LiBaTlSb2 in I-4m2, #119 | MACE-MPA-0 (machine-learned potential) (remark: without LO-TO splitting) | highest zone-center phonon frequency: 199 cm-1
ordered In0.75Al0.25Sb in Amm2, #38 | LDA (remark: doubtful: the gap is so narrow that the bands may be crossed or inverted) | computed band gap: 0.11 eV
LiScCu4 in F-43m | HSE06 | density of states within about 0.2 eV of the Fermi level: 0.538 states/eV per atom
MgPtCu4 in F-43m | EAM (force field) | longitudinal speed of sound in a polycrystal: 4.335 km/s | transverse speed of sound in a polycrystal: 2.189 km/s | elastic Debye temperature: 305.6 K